First-principles data

SevenNet-l3i5 (machine-learned potential) gives cubic RuLaBa$_2$O$_6$ (Fm-3m) (remark: not the ground state) a formation energy of -2.37 eV/atom.
optPBE-vdW predicts that In replacing Mo in MgMoF$_6$ (P-31c, trigonal) (1 in 6) has a net spin moment of the cell of 9 μB and a largest spin moment on one atom of 1.574 μB.
SCAN+rVV10 predicts that the (11-20) surface of NiAs-type BaO (P63/mmc) (7.5 Å film) (remark: doubtful: it includes the strain energy of another functional's geometry) has a surface energy of 0.71 J/m2.
LDA gives a 2D form of Hf$_3$Zr$_2$S$_4$Se$_6$ an electron affinity of 5.37 eV.